DFT results

Ge<sub>2</sub>MoSi<sub>2</sub>W (space group C2/m) was studied in GGA-PBEsol, where its shortest distance from Mo to its first shell of neighbours equals 2.660 Å and its longest distance from Mo to its first shell of neighbours equals 2.679 Å.